Simulation summary

We ran DFT-r2SCAN on Bi at infinite dilution in Nb$_2$C (space group P-3m1, #164) and found that its heat of solution of bismuth on the niobium sublattice is 3.86 eV, its solution energy of Bi on the Nb site at saturation is 3.86 eV, its Bi_Nb defect relaxation volume ΔV$_{rel}$ is 6.1 Å^3 and its solute–vacancy binding energy of Bi substituting for Nb is 2.01 eV.